Relaxed structures from a DFT study of the reaction Si2H6* → SiH3SiH2* + H* on Co/Si-terminated CoSi(100) precovered with 8.5 Cl per nm²

They can include metastable forms and reference structures, such as a clean host or a free molecule. Learned potentials proposed many of the starting structures, and made any amorphous part.

A slab (Cl10Co48Si48), relaxed in rev-vdW-DF2 with the first 48 atoms held:
106
Lattice="12.4992 0 0 -3.1248 9.3744 0 0 0 25" pbc="T T F"
Co 0 2.219 6
Co 6.25 2.219 6
Co 3.125 5.344 6
Co 9.374 5.344 6
Co 0 8.469 6
Co 6.25 8.469 6
Si 0.983 0 6.055
Si 7.232 0 6.055
Si 4.107 3.125 6.055
Si 10.357 3.125 6.055
Si 0.983 6.25 6.055
Si 7.232 6.25 6.055
Si 4.687 0.58 6.874
Si 10.937 0.58 6.874
Co 2.468 1.562 6.929
Co 8.718 1.562 6.929
Si 1.562 3.704 6.874
Si 7.812 3.704 6.874
Co -0.657 4.687 6.929
Co 5.593 4.687 6.929
Si -1.562 6.829 6.874
Si 4.687 6.829 6.874
Co 2.468 7.812 6.929
Co 8.718 7.812 6.929
Co 4.687 2.468 8.21
Co 10.937 2.468 8.21
Co 1.562 5.593 8.21
Co 7.812 5.593 8.21
Co -1.562 8.718 8.21
Co 4.687 8.718 8.21
Si 0.58 1.562 8.264
Si 6.829 1.562 8.264
Si 3.704 4.687 8.264
Si 9.954 4.687 8.264
Si 0.58 7.812 8.264
Si 6.829 7.812 8.264
Co 5.344 0 9.139
Co 11.594 0 9.139
Si 3.125 0.983 9.084
Si 9.374 0.983 9.084
Co 2.219 3.125 9.139
Co 8.469 3.125 9.139
Si 0 4.107 9.084
Si 6.25 4.107 9.084
Co -0.906 6.25 9.139
Co 5.344 6.25 9.139
Si 3.125 7.232 9.084
Si 9.374 7.232 9.084
Co 0.027 2.237 10.403
Co 6.277 2.237 10.403
Co 3.126 5.346 10.449
Co 9.375 5.346 10.449
Co 0.005 8.453 10.405
Co 6.255 8.453 10.405
Si 0.989 0.001 10.458
Si 7.239 0.001 10.458
Si 4.112 3.14 10.471
Si 10.362 3.14 10.471
Si 0.983 6.209 10.525
Si 7.233 6.209 10.525
Si 4.693 0.55 11.276
Si 10.942 0.55 11.276
Co 2.464 1.561 11.29
Co 8.714 1.562 11.29
Co 2.488 7.769 11.323
Co 8.738 7.769 11.323
Si 1.574 3.695 11.357
Si 7.824 3.695 11.357
Co -0.619 4.651 11.379
Co 5.631 4.651 11.379
Si -1.55 6.785 11.355
Si 4.7 6.785 11.355
Co 4.707 2.416 12.515
Co 10.956 2.416 12.515
Co -1.521 8.766 12.566
Co 4.728 8.765 12.566
Co 1.661 5.6 12.744
Co 7.911 5.6 12.743
Si 0.56 7.862 12.671
Si 6.81 7.862 12.671
Si 0.592 1.517 12.79
Si 6.842 1.517 12.79
Si 3.761 4.621 12.793
Si 10.011 4.622 12.793
Co 2.227 9.268 13.417
Co 8.477 9.267 13.417
Si 3.214 0.904 13.544
Si 9.463 0.905 13.544
Co 2.256 2.968 13.494
Co 8.505 2.969 13.495
Co -0.859 6.193 13.564
Co 5.391 6.192 13.564
Si 3.254 7.269 13.552
Si 9.504 7.268 13.552
Si 0.007 3.831 13.655
Si 6.256 3.831 13.657
Cl 1.042 6.149 14.904
Cl 7.292 6.149 14.904
Cl 4.258 0.202 15.408
Cl 10.507 0.201 15.408
Cl -2.096 6.667 15.47
Cl 4.154 6.667 15.469
Cl 2.448 3.043 15.633
Cl 8.698 3.044 15.634
Cl -0.659 3.514 15.609
Cl 5.591 3.515 15.611
